DFT results

The reaction C2H2N3* + H2O → triazole + OH* at a full inhibitor layer of 1,2,4-triazole (bound by triazole + OH* → C2H2N3* + H2O; 3.4 per nm²) on amorphous SiO₂ with 4.1 OH/nm² (1.45 nm² supercell, gas pressure 10 Pa) was studied in transition-state theory on rev-vdW-DF2//r2SCAN+rVV10 (remark: r2SCAN+rVV10 missed its lab check on layers' densities and losses; one patch of a glass that a learned potential made; the slab has a lower form), where its Arrhenius activation energy of the reaction from the adsorbed state (250 °C) equals 0.19 eV, its log10 of the rate constant of the reaction from the adsorbed state in s⁻¹ (250 °C) equals 11.3, its log10 of the reverse rate constant in s⁻¹ (250 °C) equals 6.5, its Arrhenius activation energy of desorption of the gaseous product (250 °C) equals 0.47 eV, its log10 of the rate constant of desorption of the gaseous product in s⁻¹ (250 °C) equals 12.2 and its log10 of the reaction probability per collision (250 °C) equals -0.8. Within r2SCAN-D4//PBE0-D3(BJ), the gas-phase reaction Pt(MeCp)Me3 + SiH4 → Pt(MeCp)HMe2 + SiH3Me (remark: not checked against measurements; oxidative addition wasn't searched) is found to have an activation enthalpy at 298 K (one step, from separated reactants) of 140.7 kJ/mol. surface decomposition of HCO* to CO* + H* on the Si termination of TiSi₂(111) in the C54 phase was studied in harmonic transition-state theory on r2SCAN+rVV10//rev-vdW-DF2 (remark: the same calculation in rev-vdW-DF2 missed its lab check on barriers; no saddle was found on the path), where its log10 of the forward rate constant in s⁻¹ (200 °C) equals 7.0, its log10 of the forward rate constant in s⁻¹ (300 °C) equals 8.3, its log10 of the forward rate constant in s⁻¹ (400 °C) equals 9.3 and its log10 of the backward rate constant in s⁻¹ (300 °C, per site at unit coverages) equals 5.1. Within r2SCAN+rVV10, a lone Mo adatom on the Ni-alloyed Cu(100) surface, with Ni in 25% of top-layer sites (remark: functionals disagree on its spin; the added element's arrangement is assumed) is found to have an energy change on exchange with a surface atom of -0.432 eV.